Compound, Space group, Functional, Remark, Formation energy referenced to the Fm-3m phases of Cs2TeI6 and Cs2TeCl6 [meV per atom]
Cs2TeI4Cl2, I4/mmm, DFT (PBEsol), doubtful: the cell and its end members may not have kept one structure, 17.62
Cs2TeICl5, I4mm, DFT (PBEsol), doubtful: the cell and its end members may not have kept one structure, 14.78